When TaNbMo2P4 (P3m1) is calculated with r2SCAN meta-GGA, the density of states within about 0.4 eV of the Fermi level is 0.379 states/eV per atom.
We ran DFT (PBEsol) on monoclinic RhCoMgCa2 (C2/c) and found that its density of states within about 0.4 eV of the Fermi level is 0.771 states/eV per atom, its spin polarisation near the Fermi level is -38.93 %, its shear modulus (Hill average) is 25.09 GPa, its Young's modulus (Hill average) is 66.32 GPa, its highest zone-centre vibration of the computed cell is 304.1 cm⁻¹ and its largest spin moment on one atom is 1.127 μB.
We ran optB86b-vdW on a Sc_Ru center in hexagonal Ru2B3 (P6_3/mmc) (1 out of 16) and found that its density of states within about 0.4 eV of the Fermi level is 0.247 states/eV per atom.
When hexagonal GaAgSc (P-6m2) is calculated with optB88-vdW, the density of states within about 0.4 eV of the Fermi level is 0.669 states/eV per atom.
We ran r2SCAN meta-GGA on triclinic LiCa5 (P-1) (remark: doubtful) and found that its density of states within about 0.4 eV of the Fermi level is 1.087 states/eV per atom.
When a neutral V_As center in tetragonal NbBaAs (P4/nmm) (simulation box of 48 atoms) is calculated with BEEF-vdW, the density of states within about 0.4 eV of the Fermi level is 0.536 states/eV per atom.
We ran N12 on a neutral N_i center in cubic Al3MnLa (Pm-3m) (simulation box of 40 atoms) and found that its density of states within about 0.4 eV of the Fermi level is 0.372 states/eV per atom.
We ran r²SCAN+rVV10 on a neutral Ca_Sn center (5-fold site) in tetragonal Sn3AuPt4Ca2 (P-4m2) (simulation box of 30 atoms) and found that its density of states within about 0.4 eV of the Fermi level is 0.385 states/eV per atom.
We ran DFT (PBEsol) on a Sc_Ti center (site 2 of 2) in tetragonal GaZnCo2Ir2Ti2 (P-4m2) (1 out of 8) and found that its density of states within about 0.4 eV of the Fermi level is 0.469 states/eV per atom, its spin polarisation near the Fermi level is 30.47 %, its net spin moment of the cell is 3.046 μB and its largest spin moment on one atom is 0.449 μB.
When tetragonal Bi2NiZr4 (I4/mcm) is calculated with DFT (PBEsol), the density of states within about 0.4 eV of the Fermi level is 1.002 states/eV per atom, the shear modulus (Hill average) is 42.46 GPa, the Young's modulus (Hill average) is 109.6 GPa, the elastic constant C11 is 140.0 GPa, the elastic constant C12 is 48.05 GPa and the elastic constant C13 is 60.43 GPa.
We ran r2SCAN meta-GGA on a Ge_Al center in cubic AlCu4Sc (F-43m) (1 out of 4) and found that its density of states within about 0.4 eV of the Fermi level is 0.269 states/eV per atom.
We ran SOGGA on BaMnNiP2 (I-4m2) and found that its density of states within about 0.4 eV of the Fermi level is 0.647 states/eV per atom.